Simulation summary

Formula  System  Method  Remark  Work function [eV]
Ni3GaTe2  two-dimensional crystal, two layers, turned 180°, Te over Ga  HISS  -  4.7
MnSeTe  two-dimensional crystal  r²SCAN+rVV10+SOC  doubtful  4.8